Computed values

B3PW91 run on Ag3Co3SeS5 (space group Cm, no. 8) (remark: doubtful: it includes the strain energy of another functional's geometry) finished: energy of mixing ΔE_mix (reference states: AgCoS2 and AgCoSe2, both in space group R-3m) = 6.762 meV per atom